In3AlGa2N3Sb3 (space group P31m) / r2SCAN / bulk modulus 74 GPa
ScPt6Cd (space group P4/mmm), keeping the ScPt6Zn lattice / r2SCAN / bulk modulus 264 GPa